First-principles data

With PBE0-D3(BJ), we obtain for the gas-phase reaction Si(NEtMe)4 → Si(NHMe)(NEtMe)3 + C2H4 (remark: not checked against measurements) a HTS − H_reactants at 298 K, single step of 282.3 kJ/mol and a one-step activation entropy at 298 K and 1 bar of -8 J/(mol K). With transition-state theory on optB88-vdW//r2SCAN+rVV10, we obtain for the reaction HfCp(NMe2)3 → C11H22HfN3* + H* (by C-H scission; HfCp(NMe2)3 = (cyclopentadienyl)tris(dimethylamido)hafnium) at a full inhibitor layer of benzotriazole (bound by benzotriazole → C6H5N3*; 2.0 per nm²), less one molecule per cell, on pristine W(110) (1.48 nm² cell, gas at 10 Pa) (remark: not checked against measurements; assumes that the H is carried off; with estimated vibrations) a base-10 logarithm of the per-site net rate in s⁻¹ at 150 °C, assuming no competing reactions of 1.9, a base-10 logarithm of the per-site net rate in s⁻¹ at 250 °C, assuming no competing reactions of 3.6 and a base-10 logarithm of the per-site net rate in s⁻¹ at 350 °C, assuming no competing reactions of 2.3. With HISS + transition-state theory with a kT/h prefactor, we obtain for a Si dangling bond bonded to two C atoms and one N atom near the interface between nitrided SiO2 and 4H-SiC(11-20) (0.6 Å into the 4H-SiC from interface 2, total charge 0, reaction: Si• + H2O → Si-OH + H) (remark: one path at one site in one model; the bonds that change differ from those named; an end point may not be fully relaxed; not checked against measurements) a log10 of the reverse-reaction rate per second with zero-point vibrational energy correction, 125 °C of 0.1 and a log10 of the reverse-reaction rate per second with zero-point vibrational energy correction, 400 °C of 5.6. With LDA, we obtain for Pca2_1 HfO2:(Y,Sc) with 6.25% Y and 6.25% Sc on the cation sublattice and 3.12% charge-compensating V_O on the O sublattice (stress-free, one quasi-random Hf28Y2Sc2O62 cell, uniform polarization reversal through the tetragonal structure) (remark: the same calculation in r2SCAN+rVV10 missed its lab check; real films switch at far lower fields) an ideal coercive field from the steepest point of the switching energy profile, forward of 9.1 MV/cm and an intrinsic coercive field from the maximum slope of the switching path, backward of 6.0 MV/cm.